Calculated properties

La3SnSe3 (space group I4/mmm, #139) was studied in r²SCAN+rVV10, where its net moment equals 0.00 μB/atom.
LiFeTiO4 (space group Cm, #8) was studied in HSE06, where its band gap by HSE06 equals 2.83 eV.
BaZnTl (space group P63/mmc, #194) was studied in r2SCAN, where its bulk modulus equals 31 GPa.
Cs3Ca2Br7 (space group I4/mmm, #139) was studied in r²SCAN0, where its theoretical least direct gap equals 6.82 eV, its density equals 3.64 g/cm³ and its energy above competing phases equals 0 meV/atom.
Within r2SCAN, K2CdNiF6 (space group Fm-3m, #225) is found to have a shear modulus of 31 GPa and a Young's modulus of 82 GPa.
Within r²SCAN+rVV10, Cs2NaGdBr6 (space group Fm-3m, #225) is found to have an energy of formation of -2.09 eV/atom.
Within HSE06, K3NaPt2As4 (space group P-1, #2) is found to have a theoretical least direct gap of 1.45 eV.
ZrAs (space group P63/mmc, #194) was studied in r²SCAN+rVV10, where its energy of formation equals -1.28 eV/atom.
LiBaTaO4 (space group P4/nmm, #129) was studied in r2SCAN, where its energy of formation equals -3.01 eV/atom.
LuHO (space group P42/mmc, #131) was studied in r²SCAN+rVV10, where its net moment equals 0.00 μB/atom.
Within HSE06, Be2B2O5 (space group C2/c, #15) is found to have a theoretical band gap of 8.25 eV.
Na3LiRe4O16 (space group P1) was studied in HSE06, where its theoretical band gap equals 6.06 eV.